Calculated properties

- Ta2N [P-31m], interstitial S, most stable site, S takes a site of N and pushes that atom out, S next to 6 Ta and 1 N, host N displaced off the lattice sites: r2SCAN d_min(S-Ta) 2.30 Å, d_min(S-N) 2.68 Å, off-center displacement of S from the vacancy at the nearest ideal N site 0.19 Å